crystal, symmetry, case, method, remark, highest Γ-point phonon frequency [1/cm]
Pd3CuSn2Sb6, "R-3, #148", -, MACE-MPA-0 (machine-learned potential), without LO-TO splitting, 175
CoPd7, "Fm-3m, #225", -, PET-OMat-S (machine-learned potential), without LO-TO splitting, 229
VSiC2, R3m, -, PET-OMat-S (machine-learned potential), without LO-TO splitting, 754
CH4N2O, "P2_12_12, #18", -, rVV10, without LO-TO splitting, 3478
Ta6MoW4Cu, "Imm2, #44", -, EAM (force field), without LO-TO splitting, 216
LaIrPdSb2, "P4/nmm, #129", -, SevenNet-0 (machine-learned potential), without LO-TO splitting, 190
Mg2ScO4, I4/mmm, -, MACE-MPA-0 (machine-learned potential), without LO-TO splitting, 680
α-KrF2, -, at 1 GPa, SevenNet-l3i5+D3(BJ) (machine-learned potential), without LO-TO splitting, 479
BaGe2Te3, "P-3m1, #164", -, PET-MAD-S 1.6 (machine-learned potential), without LO-TO splitting, 172
WCu4, "I4/m, #87", -, PBEsol, without LO-TO splitting, 250
Ta2CrWN2, "P2_1/m, #11", -, SevenNet-0 (machine-learned potential), without LO-TO splitting, 574
LiRuO3, R-3, -, SevenNet-l3i5 (machine-learned potential), without LO-TO splitting, 528
Y3AlO6, "R3, #146", at 9 GPa, PBEsol, without LO-TO splitting, 700
LuSb2O4Cl, "P4/mmm, #123", -, MACE-MPA-0 (machine-learned potential), without LO-TO splitting, 555
Ba3SnO5, "P-43m, #215", -, MACE-MPA-0 (machine-learned potential), without LO-TO splitting, 625
Au2AgCu2In, "P3m1, #156", -, SevenNet-0 (machine-learned potential), without LO-TO splitting, 158